Simulation summary

crystal; symmetry; case; lab value; method; result
Ti2PbBaO6; P4/mmm; -; -; GGA-PBE; theoretical band gap Eg 1.91 eV
SnNiRhMn; F-43m; at 20 GPa; SnNiRhMn (L2_1 Heusler, Fm-3m) at ambient pressure: saturation moment per atom = 1.01 μB; LDA; magnetic moment 0.98 Bohr magnetons per atom
Cu3IBr2; P-3m1; -; -; LDA; ΔHf -0.26 eV per atom
CaCdMg2S4; Cm; -; -; r²SCAN; theoretical band gap Eg 3.11 eV
Cd3SSe2; R3; +3% biaxial strain in the (0001) plane, other dimensions held; -; PET-OMAD-S (machine-learned potential); "strain energy Es 17.12 meV per atom; mean in-plane normal stress in the tension-positive convention 3.189 GPa"
Co2SiO4; Fd-3m; +2.4% biaxial strain in the (110) plane; unstrained Co2SiO4 (spinel, Fd-3m): density = 5.17 g/cm³; GGA-PBEsol; "crystal density 5.193 g cm⁻³; mean nearest-neighbour distance 1.781 Å; minimum first-shell coordination distance d_min of Co 2.062 Å; longest Co–X distance (X = first-shell neighbor) 2.130 Å; lattice strain Δd/d0 of the (110) planes -2.257 %"
ordered W0.5Mo0.5SSe; P-6m2; -; -; LDA (VWN); directionally averaged hole effective mass (harmonic mean) 0.763 mₑ
cubic GaN; -; +0.75% uniaxial strain along [001]; unstrained GaN (zincblende, F-43m): electron mass = 0.15 m_e (band edge); r2SCAN+D3(BJ); me* 0.17 mₑ
MoSeTe; R3m; +2.4% biaxial strain in the (0001) plane, other dimensions held; -; PBE+D3(BJ); lowest ω_opt(Γ) (< 0 if imaginary) 136.2 cm^-1
GeSi3O8; C2/m; -1% biaxial strain in the (100) plane; -; GLLB-SC; theoretical band gap Eg 6.64 eV
omega-phase Ti; -; -; -; GGA-PBEsol; lowest ω_opt(Γ) (< 0 if imaginary) 138.2 cm^-1
Bi3P4; -; sheet; -; LDA; "mean nearest-neighbour distance 2.729 Å; separation of the outermost nuclei along the surface normal 10.17 Å; a 3.890 Å; average distance from the P site to the atoms in its nearest-neighbour shell 2.818 Å"